Simulation summary

* Hf<sub>6</sub>ZrTi<sub>2</sub>(11-20) surface (P6/mmm), d<sub>slab</sub> = 9.7 Å: PBEsol surface energy σ 1.92 J/m²
* CaRu<sub>2</sub>Zn<sub>2</sub>B (P4/mmm), Co replacing Ru, 1 of 8 replaced: r2SCAN length of lattice vector a 4.157 angstrom, c-axis lattice parameter 5.401 angstrom, average of the 2 shortest interatomic distances from the doping site 2.023 angstrom, change in average atomic volume -1.335 %
* Ta<sub>3</sub>MoW<sub>2</sub>Al<sub>2</sub> (I4mm): MACE-MPA-0 (machine-learned potential) cell volume per atom 16.3 Å3/atom
* In4Ga4Se7Te (Pm): HSE06+D3(BJ) calculated largest energy gap near the Fermi level 1.242 eV, calculated HOMO-LUMO energy gap ΔE<sub>HL</sub> 1.242 eV
* ZrCu4Al (F-43m): r2SCAN+SOC formation enthalpy -0.21 eV atom⁻¹
* Cs<sub>2</sub>VF<sub>4</sub>(100) surface (I4/mmm), d<sub>slab</sub> = 8.5 Å: HSE03 (remark: not the ground state) calculated electronic band gap 1.70 eV
* Cs5AuAs2 (R-3m): PBEsol incompressibility 17 GPa
* BaRu<sub>2</sub>O<sub>8</sub>(110) surface (C2/m), d<sub>slab</sub> = 9.4 Å: HSE06 calculated electronic band gap 1.15 eV
* TiMoGe4 (C2/m): HSE06 DOS near E<sub>F</sub> (about ±0.4 eV) 0.289 states/eV per atom
* VSe (Pnma): LDA R(589 nm) 47.03 %, real refractive index (589 nm) 3.573, imaginary refractive index (589 nm) 2.464, real refractive index (193 nm) 1.446, imaginary refractive index (193 nm) 2.190
* Ba<sub>2</sub>CuO<sub>3</sub> (Immm), Sc replacing Cu, 1 of 5 replaced: PBEsol (remark: doubtful: a missing or small moment may come from starting with too little spin, or none) DOS near E<sub>F</sub> (about ±0.4 eV) 0.160 states/eV per atom
* CaRh<sub>2</sub>Ge<sub>2</sub>(100) surface (I4/mmm), d<sub>slab</sub> = 4.1 Å: LDA work function 4.50 eV